Calculated properties

Cd₂Sr₂SiGe [P4mm, tetragonal], lattice parameters set to Sr₂Mg₂SiGe values; GGA-PBEsol (remark: doubtful); ρab (phonon-limited, 300 K) 52.66 μΩ cm; phonon resistivity ρph parallel to c at room temperature 291.1 μΩ cm; dimensionless electron–phonon coupling λel-ph 0.240; conduction-electron mean free path at room temperature 8.985 nm
Pd₂Y₂O₅ [P4₂/m, tetragonal]; SCAN+rVV10; hole effective mass (harmonic mean over directions) 2.930 mₑ